First-principles data

r2SCAN on HSE06 geometries gives Nb on Zr's site next to a vacancy of O in monoclinic ZrO2 in P21/c (charge -2, spin 1/2, on the O site with 4 Zr at a mean 2.21 Å, about C1 symmetry, nucleus: Zr with 6 O at 2.08 to 2.26 Å, 3.2 Å from the atom with the most spin) (remark: hardly checked against measurements for such a metal; the isotropic part is numerically unsure by about 3 MHz; the isotropic part lacks core polarization; in a test radical the isotropic part was over 25% off the all-electron value) a ⁹¹Zr isotropic hyperfine coupling constant of 18.6 MHz.
r2SCAN on HSE06 geometries predicts that a nearest-neighbor La(Hf)–V(O) pair in ordered Hf₀.₅Zr₀.₅O₂ in Pc (polar orthorhombic phase, Hf and Zr in alternate (001) planes, charge -2, spin 1/2, on the O site with 2 Hf and 1 Zr at a mean 2.11 Å, about C1 symmetry, nucleus: Zr with 7 O at 2.04 to 2.33 Å, 6.19 Å from the atom with the most spin) (remark: hardly checked against measurements for such a metal; much of the isotropic part may be the PAW potential's error; the isotropic part is numerically unsure by about 3 MHz; the orbital term is left out, and may be large; the isotropic part lacks core polarization; in a test radical the isotropic part was over 25% off the all-electron value) has a ⁹¹Zr isotropic hyperfine coupling constant of 5.63 MHz.
PBEsol on HSE06 geometries predicts that the point defect N(O) in zircon-type ZrSiO₄ (charge +2, spin 1/2, about C1 symmetry, nucleus: Zr with 8 O at 2.04 to 2.53 Å, 3.43 Å from the atom with the most spin) (remark: a lower, rearranged state exists; the isotropic part is numerically unsure by about 3 MHz; the isotropic part lacks core polarization) has a ⁹¹Zr isotropic hyperfine coupling constant of -3.40 MHz.
DD-PBE0 on HSE06 geometries predicts that Zr on Hf's site next to Zr on Hf's site in monoclinic HfO2 in P21/c (charge -1, spin 1/2, about C1 symmetry, nucleus: Zr with 7 O at 2.09 to 2.30 Å, part of the defect and with the most spin) (remark: hardly checked against measurements for such a metal; much of the isotropic part may be the PAW potential's error; the isotropic part is numerically unsure by about 3 MHz; the orbital term is left out, and may be large; the isotropic part lacks core polarization) has a ⁹¹Zr isotropic hyperfine coupling constant of 61.3 MHz.
PBEsol on HSE06 geometries gives Zn on Al's site next to Zr on Al's site in wurtzite AlN in P63mc (charge +1, spin 1/2, about Cs symmetry, nucleus: Zr with 5 N at 2.03 to 2.93 Å, part of the defect, 4.98 Å from the atom with the most spin) (remark: the isotropic part is numerically unsure by about 3 MHz; the isotropic part lacks core polarization) a ⁹¹Zr isotropic hyperfine coupling constant of -12.5 MHz.